According to r2SCAN meta-GGA, monoclinic AgCu3Se2 in C2/m, monoclinic has an average volume of silver atoms by Bader partitioning of 19.0 Å^3, an average volume of copper atoms by Bader partitioning of 12.4 Å^3 and an average volume of selenium atoms by Bader partitioning of 23.7 Å^3. According to r2SCAN meta-GGA, MgSO3 in P21/c has an average volume of magnesium atoms by Bader partitioning of 5.1 Å^3, an average volume of sulfur atoms by Bader partitioning of 10.4 Å^3 and an average volume of oxygen atoms by Bader partitioning of 14.9 Å^3. At the r2SCAN meta-GGA level, Ca2ScTaO6 in P21/c shows an average volume of calcium atoms by Bader partitioning of 11.6 Å^3, an average volume of scandium atoms by Bader partitioning of 8.2 Å^3, an average volume of tantalum atoms by Bader partitioning of 8.8 Å^3 and an average volume of oxygen atoms by Bader partitioning of 13.6 Å^3. According to r2SCAN meta-GGA, rhombohedral Cd4NaP3 in R-3m, rhombohedral has an average volume of sodium atoms by Bader partitioning of 9.7 Å^3, an average volume of cadmium atoms by Bader partitioning of 21.4 Å^3 and an average volume of phosphorus atoms by Bader partitioning of 28.9 Å^3. According to r²SCAN+U, NaPbMnO4 in Imma has an average volume of sodium atoms by Bader partitioning of 9.0 Å^3, an average volume of lead atoms by Bader partitioning of 14.5 Å^3, an average volume of manganese atoms by Bader partitioning of 8.6 Å^3 and an average volume of oxygen atoms by Bader partitioning of 15.5 Å^3. According to r2SCAN meta-GGA, orthorhombic Al3Au2Ca3 in Pnma, orthorhombic has an average volume of calcium atoms by Bader partitioning of 15.0 Å^3, an average volume of gold atoms by Bader partitioning of 39.1 Å^3 and an average volume of aluminum atoms by Bader partitioning of 21.2 Å^3. At the r²SCAN+rVV10 level, K3NaMg2Cl8 in P-3m1 shows an average volume of potassium atoms by Bader partitioning of 23.7 Å^3, an average volume of sodium atoms by Bader partitioning of 8.3 Å^3, an average volume of magnesium atoms by Bader partitioning of 5.8 Å^3 and an average volume of chlorine atoms by Bader partitioning of 37.9 Å^3. At the r²SCAN+rVV10 level, monoclinic Bi2Mg5 in C2/c, monoclinic shows an average volume of magnesium atoms by Bader partitioning of 13.8 Å^3 and an average volume of bismuth atoms by Bader partitioning of 53.0 Å^3. According to r2SCAN meta-GGA, trigonal Cd2F9HgTl3 in P-3m1, trigonal has an average volume of thallium atoms by Bader partitioning of 29.2 Å^3, an average volume of mercury atoms by Bader partitioning of 16.9 Å^3, an average volume of cadmium atoms by Bader partitioning of 13.5 Å^3 and an average volume of fluorine atoms by Bader partitioning of 14.7 Å^3. At the r2SCAN meta-GGA level, rhombohedral Cu3Si2 in R-3m, rhombohedral shows an average volume of copper atoms by Bader partitioning of 11.7 Å^3 and an average volume of silicon atoms by Bader partitioning of 13.0 Å^3. At the r2SCAN meta-GGA level, tetragonal LaPd3Sc2 in P4/mmm, tetragonal shows an average volume of lanthanum atoms by Bader partitioning of 22.4 Å^3, an average volume of scandium atoms by Bader partitioning of 10.9 Å^3 and an average volume of palladium atoms by Bader partitioning of 25.0 Å^3. According to r2SCAN meta-GGA, monoclinic Co3IrLa8 in Cm, monoclinic has an average volume of lanthanum atoms by Bader partitioning of 36.0 Å^3, an average volume of cobalt atoms by Bader partitioning of 26.7 Å^3 and an average volume of iridium atoms by Bader partitioning of 35.5 Å^3. According to r²SCAN+rVV10, orthorhombic Bi3Cl4LuO4 in Amm2, orthorhombic has an average volume of lutetium atoms by Bader partitioning of 12.6 Å^3, an average volume of bismuth atoms by Bader partitioning of 18.2 Å^3, an average volume of oxygen atoms by Bader partitioning of 11.6 Å^3 and an average volume of chlorine atoms by Bader partitioning of 26.2 Å^3. According to r²SCAN+rVV10, monoclinic Ag2S2Se2SnSr in C2, monoclinic has an average volume of silver atoms by Bader partitioning of 21.4 Å^3, an average volume of strontium atoms by Bader partitioning of 20.2 Å^3, an average volume of tin atoms by Bader partitioning of 18.1 Å^3, an average volume of selenium atoms by Bader partitioning of 31.3 Å^3 and an average volume of sulfur atoms by Bader partitioning of 28.0 Å^3. At the r2SCAN meta-GGA level, monoclinic La3Ni2Sn4 in C2/m, monoclinic shows an average volume of lanthanum atoms by Bader partitioning of 24.3 Å^3, an average volume of nickel atoms by Bader partitioning of 20.2 Å^3 and an average volume of tin atoms by Bader partitioning of 31.0 Å^3. At the r2SCAN meta-GGA level, orthorhombic RuScY2 in Pnma, orthorhombic shows an average volume of yttrium atoms by Bader partitioning of 20.7 Å^3, an average volume of scandium atoms by Bader partitioning of 18.8 Å^3 and an average volume of ruthenium atoms by Bader partitioning of 40.0 Å^3.